First-principles data

ordered Na0.5Li0.5NbO3 (R3), +2% strain along [0001], no Poisson relaxation by DFT (PBEsol) => calculated VBM–CBM gap 3.14 eV
ordered Rb0.5Li0.5TaO3 (R3m) by HSE06@PBE => calculated VBM–CBM gap 4.47 eV